{"compound": "a-SiO2 slab with 4.1 surface OH per nm²", "system": "reaction O-H* + Mo(PhEt)2 → O-Mo(PhEt)(PhEt·H)* (Mo(PhEt)2 = bis(ethylbenzene)molybdenum) at a full inhibitor layer of (dimethylamino)trimethylsilane (bound by SiMe3(NMe2) + H* → SiC3H9* + C2H7N; 2.8 per nm²), less one molecule per cell,, lateral cell area: 1.45 nm²", "method": "optB88-vdW//r2SCAN+rVV10", "remark": "not checked against measurements; a spectator ligand has slipped on or left its metal; from a constrained structure, not a true saddle; one patch of a glass that a learned potential made; the slab has a lower form", "energy of the transition state with respect to the separated reactants [eV]": 1.27, "activation energy from the adsorbed state [eV]": 2.44, "shift of the transition-state energy by the inhibitor, inhibited less uninhibited surface, each at its best site [eV]": 1.77}
{"compound": "amorphous Al2O3 with 7.2 OH per nm²", "system": "reaction [C2H5S]* + MoCl5 → Cl* + [C2H5S]MoCl4 at a full inhibitor layer of ethanethiol (bound by EtSH + OH* → C2H5S* + H2O; 4.5 per nm²), 1.11 nm² cell", "method": "optB88-vdW//r2SCAN+rVV10", "remark": "not checked against measurements; from a constrained structure, not a true saddle; one patch of a glass that a learned potential made; the slab has a lower form", "energy of the transition state with respect to the separated reactants [eV]": -0.94, "activation energy from the adsorbed state [eV]": 0.33}
{"compound": "clean Ru(0001)", "system": "reaction Ru(EtCp)2 → C14H17Ru* + H* (by C-H scission; Ru(EtCp)2 = bis(ethylcyclopentadienyl)ruthenium) at a full inhibitor layer of butanethiol (bound by BuSH → C4H9S* + ½ H2; 5.7 per nm²), less one molecule per cell,, lateral cell area: 1.57 nm²", "method": "optB88-vdW//r2SCAN+rVV10", "remark": "not checked against measurements; an unconfirmed saddle", "energy of the transition state with respect to the separated reactants [eV]": 0.33, "activation energy from the adsorbed state [eV]": 1.25, "shift of the transition-state energy by the inhibitor, inhibited less uninhibited surface, each at its best site [eV]": 2.00}
{"compound": "clean Cu(111)", "system": "reaction HfCp(NMe2)3 → C11H22HfN3* + H* (by C-H scission; HfCp(NMe2)3 = (cyclopentadienyl)tris(dimethylamido)hafnium) at a full inhibitor layer of pyrrole (bound by pyrrole → C4H4N* + ½ H2; 4.0 per nm²), lateral cell area: 1.48 nm²", "method": "r2SCAN+rVV10", "remark": "not checked against measurements; an unconfirmed saddle; the inhibitors move aside, over an unknown barrier", "energy of the transition state with respect to the separated reactants [eV]": 0.11, "activation energy from the adsorbed state [eV]": 1.03, "shift of the transition-state energy by the inhibitor, inhibited less uninhibited surface, each at its best site [eV]": 0.76}
{"compound": "clean W(110)", "system": "reaction H2 → H* + H*, lateral cell area: 1.13 nm²", "method": "RPBE//r2SCAN+rVV10", "remark": "r2SCAN+rVV10 missed its lab check on barriers", "energy of the transition state with respect to the separated reactants [eV]": -0.19}
{"compound": "clean TiN (100) facet", "system": "reaction [C5H4N]* + Mo(PhEt)2 → [C5H4N]Mo(PhEt)* + PhEt (Mo(PhEt)2 = bis(ethylbenzene)molybdenum) at a full inhibitor layer of pyridine (bound by pyridine → C5H4N* + ½ H2; 4.5 per nm²), lateral cell area: 1.78 nm²", "method": "r2SCAN+rVV10", "remark": "not checked against measurements; a structure isn't fully relaxed; from a constrained structure, not a true saddle", "energy of the transition state with respect to the separated reactants [eV]": 5.40}
{"compound": "bare Mo(110)", "system": "reaction [C4H9S]* + InMe3 → Me* + [C4H9S]InMe2 (InMe3 = trimethylindium) at a full inhibitor layer of butanethiol (bound by BuSH → C4H9S* + ½ H2; 5.9 per nm²), 1.54 nm² cell", "method": "r2SCAN+rVV10", "remark": "not checked against measurements; from a constrained structure, not a true saddle; the top may be a constrained point on the way into the layer", "energy of the transition state with respect to the separated reactants [eV]": 2.49}
{"compound": "HfSiO4 glass", "system": "reaction Hf-O + HCl → Hf-Cl + H-O of one molecule with one Hf-O bond, on average for 2 bonds taken as representative", "method": "rev-vdW-DF2 on r2SCAN+rVV10 geometries", "remark": "barely checked against measurements; a learned potential made the glass; probably about 0.2 eV too low, to judge by coupled cluster on molecules; the search is unsure in glasses with a metal; many such bonds gave no path; the molecule may have easier ways to react; at some sites the attacked bond doesn't fully break", "E(TS) − E(free molecule) − E(empty glass) [eV]": 0.86}
{"compound": "amorphous SiBCN with 8% H (modelled as Si28B24N54C8H10)", "system": "reaction B-C + NH3 → B-NH2 + H-C of one molecule with one B-C bond, mean over 3 typical bonds", "method": "rev-vdW-DF2 on r2SCAN+rVV10 geometries", "remark": "barely checked against measurements; the glass is a bond-switching model; this glass's gap and easiest reactions may be those of defects; probably about 0.2 eV too low, to judge by coupled cluster on molecules", "E(TS) − E(free molecule) − E(empty glass) [eV]": 1.81}
{"compound": "hybrid organosilica glass (SiCOH) with CH2 substituted for one in four bridging oxygens (simulation cell Si32C16O48H32)", "system": "reaction Si-O + H2 → Si-H + H-O of one molecule with one Si-O bond, single site chosen for a low-energy transition state: bond length 1.63 Å, Si under attack with 3 O and 1 C neighbors, departing O with 2 Si neighbors and a bond angle of 127°", "method": "PBE0-D3(BJ) on r2SCAN+rVV10 geometries", "remark": "barely checked against measurements; the glass is a bond-switching model; probably about 0.2 eV too low, to judge by coupled cluster on molecules; the highest of 2 saddles", "E(TS) − E(free molecule) − E(empty glass) [eV]": 2.30, "activation energy Ea from the lowest-energy pre-reaction state at the bond [eV]": 2.39}
{"compound": "amorphous Si3N4 with 4.3 NH2 and 4.3 NH per 100 Å² of surface", "system": "reaction Ru(tmm)(CO)3 → Ru(tmm)(CO)2* + CO (Ru(tmm)(CO)3 = tricarbonyl(trimethylenemethane)ruthenium) at a full inhibitor layer of benzenethiol (bound by PhSH + NH2* → C6H5S* + NH3; 3.4 per nm²), lateral cell area: 1.16 nm²", "method": "HSE06-D3(BJ)//r2SCAN+rVV10", "remark": "not checked against measurements; a higher saddle may lie on the way; from a constrained structure, not a true saddle; its edge-sharing tetrahedra may be unusually reactive; one patch of a glass that a learned potential made; the slab has a lower form", "energy of the transition state with respect to the separated reactants [eV]": 2.60, "activation energy from the adsorbed state [eV]": 3.12, "shift of the transition-state energy by the inhibitor, inhibited less uninhibited surface, each at its best site [eV]": 1.76}
{"compound": "clean Co(0001)", "system": "reaction [C2H3O2]* + HfCl4 → Cl* + [C2H3O2]HfCl3* at a full inhibitor layer of acetic acid (bound by AcOH → C2H3O2* + ½ H2; 6.8 per nm²), lateral cell area: 1.47 nm²", "method": "optB88-vdW//r2SCAN+rVV10", "remark": "not checked against measurements; the top may be a constrained point on the way into the layer", "energy of the transition state with respect to the separated reactants [eV]": -0.71}
{"compound": "amorphous SiO_x network with stoichiometry x = 1.75 (represented by Si40O70)", "system": "reaction Si-Si + HF → Si-F + H-Si of one molecule with one Si-Si bond, selected typical bond: 2.38 Å, target Si coordination: 3 O and 1 Si, leaving Si coordination: 3 O and 1 Si, angles to the bond at the leaving atom: 109°, 110°, 117°", "method": "r2SCAN+rVV10", "remark": "barely checked against measurements; the glass is a bond-switching model; other bonds change too; probably about 0.2 eV too low, to judge by coupled cluster on molecules", "E(TS) − E(free molecule) − E(empty glass) [eV]": 1.45, "activation energy Ea from the lowest-energy pre-reaction state at the bond [eV]": 1.83}
{"compound": "amorphous WO3 with 4.1 OH per nm² (a model of tungsten's native oxide)", "system": "reaction O-H* + Ru(EtCp)2 → O-Ru(EtCp)* + EtCpH (Ru(EtCp)2 = bis(ethylcyclopentadienyl)ruthenium) at a full inhibitor layer of acetic acid (bound by AcOH + OH* → C2H3O2* + H2O; 3.4 per nm²), 1.46 nm² cell", "method": "r2SCAN+rVV10", "remark": "not checked against measurements; from a constrained structure, not a true saddle; one patch of a glass that a learned potential made", "energy of the transition state with respect to the separated reactants [eV]": 2.08, "activation energy from the adsorbed state [eV]": 2.98, "shift of the transition-state energy by the inhibitor, inhibited less uninhibited surface, each at its best site [eV]": 2.20}
{"compound": "SiO2 (amorphous, Si:OH = 6:1, model formula Si36O75H6)", "system": "reaction Si-O + HF → Si-F + H-O of one molecule with one Si-O bond, on average for 3 bonds taken as representative", "method": "r2SCAN on r2SCAN+rVV10 geometries", "remark": "barely checked against measurements; the glass is a bond-switching model; probably about 0.2 eV too low, to judge by coupled cluster on molecules; at some sites the attacked bond doesn't fully break", "E(TS) − E(free molecule) − E(empty glass) [eV]": 1.05, "activation energy Ea from the lowest-energy pre-reaction state at the bond [eV]": 1.13}
{"compound": "clean TiSi2(001) with the C54 structure", "system": "reaction Hf(NMe2)4 → Hf(NMe2)3* + NMe2* (Hf(NMe2)4 = tetrakis(dimethylamido)hafnium) at a full inhibitor layer of bis(dimethylamino)dimethylsilane (bound by SiMe2(NMe2)2 → SiC4H12N* + C2H6N*; 1.3 per nm²), lateral cell area: 1.57 nm²", "method": "rev-vdW-DF2//r2SCAN+rVV10", "remark": "not checked against measurements; the inhibitors move aside, over an unknown barrier; the slab has a lower form", "energy of the transition state with respect to the separated reactants [eV]": 2.57, "activation energy from the adsorbed state [eV]": 3.18, "shift of the transition-state energy by the inhibitor, inhibited less uninhibited surface, each at its best site [eV]": 5.18}